DFT results

a-In–Ga–Zn–O with cation ratio In:Ga:Zn = 4:2:3, Zn atom (neighbours O at 1.93, 2.03, 2.31 and 2.31 Å; H at 1.61 Å; nearest metal In at 3.16 Å; 1.61 Å from the defect) at an O vacancy with one H 3.5 Å away (charge -1; as H on metal; the missing O was bonded to 3 In and 1 Zn; the metals nearest to the vacant site are In at 1.9 Å, In at 2.2 Å, In at 2.2 Å, In at 2.4 Å and Zn at 2.9 Å); r²SCAN ΔSCF (remark: not checked against measurements; a learned potential made the glass; it may ionize in a larger cell; metals trap two of the electrons, and in HSE06 such forms are almost never as stable as charge +1; without the cell's charged background, about 0.2 eV higher per unit of positive charge); ΔBE(Zn 2p) relative to the Zn mean in the defect-free film -0.34 eV
HfZrO4 [Pc], Ga on Hf's site next to Ti on Hf's site, polar orthorhombic phase, Hf and Zr in alternate (001) planes, charge 0, spin 1/2, about C1 symmetry, nucleus: Ga with 4 O at 1.90 to 1.97 Å, part of the defect, 2.81 Å from the atom with the most spin; PBEsol on HSE06 geometries (remark: a lower, rearranged state exists; the isotropic part lacks core polarization); A_iso(⁶⁹Ga) -7.64 MHz; ⁶⁹Ga anisotropic hyperfine parameter b (A∥ = a + 2b) 0.40 MHz